DFT results

r2SCAN+rVV10 gives a-Ge23Ga5Se72 (remark: a learned potential made the glass) an average Born effective charge of Ga of 2.35 e, an average Born effective charge of Ge of 2.38 e and an average Born effective charge of Se of -0.92 e.
r2SCAN+rVV10 predicts that amorphous As17Ge11Si10Se62 (remark: a learned potential made the glass) has an average Born effective charge of As of 1.32 e, an average Born effective charge of Ge of 2.32 e, an average Born effective charge of Se of -1.15 e and an average Born effective charge of Si of 2.36 e.
r2SCAN+rVV10 predicts that amorphous 33.1Al2O3-17.3Y2O3-28.6HfO2-21.1TiO2 (mol%) (remark: a learned potential made the glass) has an average Born effective charge of Al of 2.89 e, an average Born effective charge of Hf of 4.70 e, an average Born effective charge of O of -2.19 e, an average Born effective charge of Ti of 4.36 e and an average Born effective charge of Y of 3.83 e.
r2SCAN+rVV10 gives a-Al0.69Si0.31O0.97N0.457 (remark: a learned potential made the glass) an average Born effective charge of Al of 2.77 e, an average Born effective charge of N of -2.23 e, an average Born effective charge of O of -1.93 e and an average Born effective charge of Si of 3.16 e.
r2SCAN+rVV10 gives amorphous 94.7HfO2-2.6Al2O3-2.6La2O3 (mol%) (remark: a learned potential made the glass) an average Born effective charge of Al of 3.02 e, an average Born effective charge of Hf of 4.97 e, an average Born effective charge of La of 4.32 e and an average Born effective charge of O of -2.48 e.
r2SCAN+rVV10 predicts that amorphous Zr55Si37La8 oxide (remark: a learned potential made the glass) has an average Born effective charge of La of 4.21 e, an average Born effective charge of O of -2.23 e, an average Born effective charge of Si of 3.56 e and an average Born effective charge of Zr of 4.95 e.
r2SCAN+rVV10 gives a-Ge26Se40Te34 (remark: a learned potential made the glass) an average Born effective charge of Ge of 2.39 e, an average Born effective charge of Se of -1.50 e and an average Born effective charge of Te of -0.06 e.
r2SCAN+rVV10 gives amorphous Al53Mg47 oxynitride with 7% N (remark: a learned potential made the glass) an average Born effective charge of Al of 2.56 e, an average Born effective charge of Mg of 1.97 e, an average Born effective charge of N of -2.11 e and an average Born effective charge of O of -1.86 e.
r2SCAN+rVV10 predicts that a-Sb31Ge7S50Se12 (remark: a learned potential made the glass) has an average Born effective charge of Ge of 2.73 e, an average Born effective charge of S of -1.89 e, an average Born effective charge of Sb of 3.02 e and an average Born effective charge of Se of -1.65 e.
r2SCAN+rVV10 gives amorphous 43.9La2O3-56.1SiO2 (mol%) (remark: a learned potential made the glass) an average Born effective charge of La of 4.03 e, an average Born effective charge of O of -2.18 e and an average Born effective charge of Si of 3.16 e.
r2SCAN+rVV10 predicts that amorphous B45N29H26 at 2.031 g/cm³ (remark: a learned potential made the glass) has an average Born effective charge of B of 1.31 e, an average Born effective charge of H of -0.05 e and an average Born effective charge of N of -2.01 e.
r2SCAN+rVV10 predicts that a-Ge37As23Se40 (remark: a learned potential made the glass) has an average Born effective charge of As of -0.21 e, an average Born effective charge of Ge of 1.99 e and an average Born effective charge of Se of -1.76 e.